{"formula": "InCl2(H2O)–NH2 + H3O⁺(aq) (In–N acid hydrolysis, InN cluster model)", "case": "1 M etchant, +3 explicit H2O, hydrolytic cleavage", "xc": "ωB97M-V/SMD//B3LYP-D4", "remark": "this method missed its lab check; includes the metal's uptake of water; the metal may hold too few waters", "Gibbs energy of the reactant complex relative to the separated reactants (25 °C) [kJ/mol]": -40.1, "Gibbs energy of the transition state relative to the separated reactants (In-N breaks and H transfer, 25 °C) [kJ/mol]": 22.1, "Gibbs energy of the product complex relative to the separated reactants (25 °C) [kJ/mol]": -13.1}
{"formula": "CH2NH* dissociation to CH2N* + H* on the CoSi(100) surface exposing both Co and Si", "xc": "optB88-vdW//rev-vdW-DF2", "remark": "the same calculation in rev-vdW-DF2 missed its lab check", "activation barrier from the adsorbed reactant [eV]": 1.44, "energy of the transition state relative to the gas-phase reactant [eV]": -0.47}
{"formula": "gaseous Hf(tBu)(OMe)3", "case": "name: (tert-butyl)trimethoxohafnium", "xc": "PBE0-D3(BJ)//ωB97X-D3(BJ)", "remark": "not checked against measurements", "vertical ionization energy [eV]": 7.65, "adiabatic ionization energy [eV]": 6.83}
{"formula": "third transition state in the aqueous cleavage of the Si-N bond of SiCl(OH)2-NHSiH3 (a cluster model of nitride with leftover Cl) by water (helped by H3PO4)", "case": "3 further explicit waters, etchant at 1 mol/L, associative path; at this point: Si-N breaks", "xc": "ωB97M-V/SMD//B3LYP-D4", "Si-N Wiberg bond order (bond to the leaving group)": 0.10, "intrinsic atomic orbital charge on the central Si [e]": 1.77, "intrinsic atomic orbital charge on the leaving N [e]": -1.00}